DFT results

interstitial C near the interface of SiO2 on 4H-SiC(1-100), 1.0 Å into the amorphous SiO2 from interface 2, bonded to 1 C + 1 O at charge +2, bonded to 1 C + 1 O + 1 Si at charge -2 by DFT-HSE06 (remark: one site in one model; one charge is only metastable; not converged with the cell's size; this method missed its lab check) -> (-1/-2) charge transition level above the VBM of 4H-SiC 4.07 eV, ε(-1/-2) relative to the conduction band minimum of 4H-SiC, measured downward -0.93 eV, E_t − E_v (-1/-2), a-SiO2 6.54 eV, E_c − E(-1/-2), amorphous SiO2 0.93 eV